Simulation summary

DFT-r2SCAN run on 4H-silicon carbide, H in an interstitial position adjacent to a vanadium atom occupying a Si lattice site, 4H phase, +2 charge state, C_3v configuration (remark: further local modes may be missing) finished: H–C bond length at the defect = 1.090 Å, total spin magnetic moment = 0 μ_B
HSE06 at r²SCAN's lattice run on carbon (C) [Fd-3m, No. 227], H in an interstitial position adjacent to a N substitutional, charge state 0, C_3v symmetry finished: H–C bond length at the defect = 1.036 Å, N–H bond length at the defect = 1.304 Å